Simulation summary

| compound | symmetry | case | method | remark | result |
|---|---|---|---|---|---|
| unsupported 8-cation-layer Hf₀.₅Zr₀.₅O₂ (110) slab cleaved from the monoclinic P21/c phase | - | alternating Hf/Zr layers, coverage of 5 H₂O per 38 Å² surface cell on each side | PBEsol on r2SCAN+rVV10 geometries | not checked against measurements; some molecules are loosely bound and turn easily; sensitive to the arrangement of H | magnitude of the vacuum-level step across the film 0.23 eV |
| diamond cubic Si | Fd3̄m | S–Al complex (SSi–AlSi), charge 0, spin 1/2, about Cs symmetry, nucleus: Si with 3 Si at 2.32 Å, with the most spin | DD-PBE0 on HSE06 geometries | - | spin-up minus spin-down electron count in the atom's Voronoi cell 0.316 electrons |